Computed values

SiO2 (space group P3121, no. 152), low-quartz structure, tension ∥ [10-11], all other σ_ij = 0 by HSE06 on r²SCAN geometries (remark: the indices depend on the axes' setting, which may be turned 180° about c from the usual one; on a coarse k-mesh that may miss the band edges) => band-gap energy at the highest point of the r2SCAN stress–strain curve 4.11 eV
Si (space group Fd-3m), ordered alloy with Sn on 1 of 32 Si sites, neutral Si31Sn cell of symmetry I-43m, in shear on (111) along [11-2], other stresses relaxed by HSE06 on r²SCAN geometries (remark: on a coarse k-mesh that may miss the band edges) => band gap at the r2SCAN peak stress (highest occupied to lowest unoccupied level, zero if the solute adds carriers) 0.00 eV
AlN (space group P63mc, no. 186), wurtzite, (0001)[1-100] shear at a fixed hydrostatic pressure of 8 GPa, other stress components relaxed, stress and strain relative to the hydrostatic state by r2SCAN meta-GGA (remark: on a coarse k-mesh that may miss the band edges) => band-gap energy at the highest point of the r2SCAN stress–strain curve 4.09 eV
Ge (space group Fd-3m, no. 227), compressed along the [100] axis, cell otherwise free to relax by HSE06 on r²SCAN geometries (remark: on a coarse k-mesh that may miss the band edges) => band-gap energy at the highest point of the r2SCAN stress–strain curve 0.00 eV
InP (space group F-43m, no. 216), pulled along [100] under a steady isostatic pressure of 4 GPa, otherwise free to deform, stress and strain zeroed after pressurization by r2SCAN meta-GGA (remark: on a k-mesh that may miss the band edges) => calculated energy gap E_g at tensile strain ε = 12.5% 0.62 eV, calculated energy gap E_g at tensile strain ε = 15% 0.41 eV, calculated energy gap E_g at tensile strain ε = 17.5% 0.18 eV, calculated energy gap E_g at tensile strain ε = 20% 0.00 eV, calculated energy gap E_g at tensile strain ε = 22.5% 0.00 eV, calculated energy gap E_g at tensile strain ε = 25% 0.00 eV
Ga2O3 (space group C2/m, no. 12), β-Ga2O3 structure, b < c < a, β = 104°, (100)[001] shear, other stress components relaxed by r2SCAN meta-GGA (remark: on a k-mesh that may miss the band edges) => calculated band gap at 0% shear strain 2.96 eV, calculated band gap at 1.4% shear strain 2.96 eV, calculated band gap at 3.5% shear strain 2.92 eV, calculated band gap at 7% shear strain 2.82 eV, calculated band gap at 10.5% shear strain 2.69 eV, calculated band gap at 14% shear strain 2.54 eV
GaAs (space group F-43m, no. 216), [111] tensile test under a steady hydrostatic tensile preload of 2 GPa, otherwise free to deform, stress and strain zeroed after preloading by HSE06 on r²SCAN geometries (remark: on a coarse k-mesh that may miss the band edges) => band-gap energy at the highest point of the r2SCAN stress–strain curve 0.22 eV
SiC (space group P63mc), 4H polytype, in tension along [10-10], other stresses relaxed by HSE06 on r²SCAN geometries (remark: on a coarse k-mesh that may miss the band edges) => band-gap energy at the highest point of the r2SCAN stress–strain curve 1.77 eV
(411) twin boundary in rutile SnO2 by HSE06 hybrid DFT (remark: from thin grains and few k-points, so it can be tenths of an eV off; the two grains' band edges are offset, which narrows the gap; a lower structure may exist) => calculated E_gap 2.16 eV, topmost occupied level with respect to the bulk VBM 0.58 eV, lowest unoccupied state energy referenced to the bulk conduction-band minimum -0.10 eV
GaN (space group P63mc), wurtzite structure, in uniaxial strain normal to (11-20), lateral lattice held by HSE06 on r²SCAN geometries (remark: on a coarse k-mesh that may miss the band edges) => band-gap energy at the highest point of the r2SCAN stress–strain curve 1.25 eV
free-standing monolayer GeSe (puckered) by HSE06 hybrid DFT => calculated VBM–CBM gap 1.91 eV
Σ33 (441)[1-10] symmetric tilt grain boundary in rock-salt MgO by HSE06 hybrid DFT (remark: from thin grains and few k-points, so it can be tenths of an eV off) => calculated E_gap 4.30 eV, topmost occupied level with respect to the bulk VBM 1.01 eV, lowest unoccupied state energy referenced to the bulk conduction-band minimum -1.22 eV
La2O3 (space group P-3m1, no. 164), A-type structure, in shear on (11-20) along [0001], other stresses relaxed by r2SCAN meta-GGA (remark: the indices depend on the axes' setting, which may be turned 180° about c from the usual one; on a k-mesh that may miss the band edges) => calculated band gap at 36.8% shear strain 3.60 eV, calculated band gap at 38.5% shear strain 3.65 eV
MoSi2 (space group I4/mmm, no. 139), suspended 0.56 nm diameter [100]-oriented nanowire, 6 atoms per unit cell, composition Mo2Si4 by r2SCAN meta-GGA (remark: partly reconstructed from the ideal cut) => calculated electronic band gap 0.07 eV
C (space group Fd-3m), in tension along [100], other stresses relaxed by HSE06 on r²SCAN geometries (remark: on a coarse k-mesh that may miss the band edges) => band-gap energy at the highest point of the r2SCAN stress–strain curve 0.90 eV
BaF2 (space group Fm-3m, no. 225), cleavage fracture on (211) planes, C1 (fluorite) structure, split between adjacent atomic planes spaced 1.26 Å, Ba and F in the top layer of each half by r2SCAN meta-GGA (remark: on a k-mesh that may miss the band edges) => calculated energy gap E_g with the separation across the cleavage plane rigidly increased by 1.05 Å 6.16 eV, calculated energy gap E_g with the separation across the cleavage plane rigidly increased by 1.4 Å 5.71 eV, calculated energy gap E_g with the separation across the cleavage plane rigidly increased by 1.9 Å 5.17 eV, calculated energy gap E_g with the separation across the cleavage plane rigidly increased by 2.6 Å 4.64 eV, calculated energy gap E_g with the separation across the cleavage plane rigidly increased by 3.6 Å 4.25 eV